Computed values

formula & space group & system & functional & remark & result \\
\hline
amorphous In-Ga-Zn oxide (In:Ga:Zn = 2:1:3) & - & O atom (bonded to 1 Ga and 2 Zn; to 2 Ga and 2 Zn without the defect; 2.14 Å from the defect) at an O vacancy (charge +2; the missing O was bonded to 1 In, 1 Ga and 2 Zn; nearest metals Zn at 2.1 Å, Zn at 2.1 Å, In at 2.4 Å, Ga at 2.6 Å and In at 3.0 Å) & DFT-r2SCAN & such values missed their lab check; a learned potential made the glass & ¹⁷O quadrupole coupling C_Q (eQV_zz/h) 4.62 MHz; asymmetry parameter of the nuclear quadrupole interaction 0.77 \\
gallium arsenide & - & Er substituting for Ga, charge state q = 0 & HSE06 (partly with r2SCAN force constants) + T-matrix and Boltzmann transport & the same calculation in r2SCAN missed its lab check; from a small supercell, whose images affect the defect strongly & defect concentration for a 10% reduction in lattice thermal conductivity at 300 K 2.9e+18 cm^-3; defect concentration for a 50% reduction in lattice thermal conductivity at 300 K 7.8e+19 cm^-3 \\
ZrPd & Cmcm & r2SCAN structure, axes a < c < b & r2SCAN + spin-orbit coupling + Boltzmann transport with a constant relaxation time & the same calculation in r2SCAN missed its lab check on Hall coefficients for a constant mean free path; the lattice has imaginary phonons at 295 K in one or more functionals & normal Hall coefficient at 295 K (low field along a, negative for n-type conduction) -6.29 ×10⁻¹⁰ m³/C; weak-field ordinary Hall coefficient at 295 K with the magnetic field along the b axis 0.135 ×10⁻¹⁰ m³/C; weak-field ordinary Hall constant at 295 K for a c-axis field (positive if hole-like) -4.09 ×10⁻¹⁰ m³/C; direction-averaged ordinary low-field Hall coefficient RH at 295 K (negative for electrons) -3.41 ×10⁻¹⁰ m³/C \\
an extra Cu atom in amorphous SiOCN with 11% H & - & charge +1, mean over cells & DFT-r2SCAN & not checked against measurements; the glass is a bond-switching model & effective migration barrier over 10 Å, measured from the lowest site 1.25 eV \\
low quartz (silica) & - & Pd substituting for Si, energetically preferred configuration in each charge state & DFT-r2SCAN & the supercell may bias an open shell's anisotropy; not checked against measurements & gradient of formation energy against tensile biaxial strain, (001) plane, charge +1, p-type limit (EF at VBM) 64 meV/%; strain derivative of the defect formation energy for uniaxial stress along [100] (tensile strain positive), charge state +1, EF at the VBM, minimum over defect orientations 2 meV/%; max. dE_f/dε over orientations (uniaxial stress ∥ [100], tensile ε > 0, q = +1, EF = E_VBM) 40 meV/% \\
amorphous HfO₂ with 6.7 OH per 100 Å² of surface & - & reaction O-H* + TiCl4 → O-TiCl3* + HCl, slab cell with a surface area of 1.19 nm² & optB88-vdW//r2SCAN+rVV10 & not checked against measurements; one patch of a glass that a learned potential made & reaction energy with the products still adsorbed, referenced to the separated reactants -1.55 eV; ΔEr for non-interacting reactants going to non-interacting products -1.27 eV; energy cost of desorbing the volatile by-product 0.28 eV \\
Mo(110) (clean surface) & - & surface Mo atom (bonded to 10 Mo, and to S of the adsorbate; 0.1 Å above the adsorbate-free surface's top heavy atom; one of 2 alike) beside intact adsorbed HexSH, surface coverage 0.89 nm⁻² & PBEsol ΔSCF on r2SCAN+rVV10 geometries & its lab check passed, but had no case like this; at best metastable, as a reacted form is lower & Mo 3d5/2 core-level binding energy relative to EF (calibrated against one experimental peak) 227.70 eV; molybdenum 3d5/2 core-electron binding energy shift (ΔCEBE) from the same level in the substrate -0.19 eV \\
Ir(111) (clean surface) & - & surface Ir atom (bonded to H and 9 Ir; 0.1 Å above the adsorbate-free surface's top heavy atom) beside reacted HCl (split into Cl (on Ir) and H (on Ir)), surface coverage 0.98 nm⁻² & RPBE ΔSCF on r2SCAN+rVV10 geometries & other products may be lower & Ir 4f7/2 core-level binding energy relative to EF (calibrated against one experimental peak) 60.56 eV; iridium 4f7/2 core-electron binding energy shift (ΔCEBE) from the same level in the substrate -0.25 eV \\
the reaction HCl* → Cl* + H* on hexagonal MoSi2(10-11) & - & - & non-spin-polarized r2SCAN+rVV10//rev-vdW-DF2 in VASP & the same calculation in rev-vdW-DF2 missed its lab check; these minima needn't be the lowest & forward Eb with the local minimum just ahead of the TS on the path as initial state 0.211 eV; reverse Ea from the product-side minimum next to the TS 1.574 eV \\
MoO2Cl2 adsorbed on Si(110), with one H on each top Si atom & - & coverage 0.80 per nm², intact & ωB97M-V//r2SCAN+rVV10 & not checked against measurements; at best metastable, as a reacted form is lower in r2SCAN+rVV10 & binding energy to the surface (negative if bound) -0.40 eV \\
second transition state in the aqueous cleavage of the Si-O bond of Si(OH)2-O in the ring Si(OH)2O(SiH2O)4 (a cluster model of SiO2) by F⁻ & - & 3 further explicit waters, etchant at 1 mol/L, associative path; at this point: Si-O breaks & B3LYP-D4/C-PCM & - & Si–O distance to the leaving group 2.352 angstrom; magnitude of the imaginary frequency ν‡ 180 cm⁻¹ \\
4H-silicon carbide & P6₃mc & C-on-Si antisite adjacent to a Si vacancy, 4H polytype, charge -2, spin 1, on the hexagonal site of Si and the quasi-cubic site of Si, about C1 symmetry, nucleus: C with 4 C at 1.57 to 1.69 Å, part of the defect, 1.57 Å from the atom with the most spin & DFT-HSE06 & - & isotropic ¹³C hyperfine coupling constant -15.1 MHz; ¹³C anisotropic hyperfine parameter b (A∥ = a + 2b) 0.42 MHz; net spin within the atom's Voronoi cell -0.013 electrons; local s-channel spin population (PAW-sphere projection) -0.005 electrons; integrated p spin density inside the atomic PAW sphere -0.021 electrons \\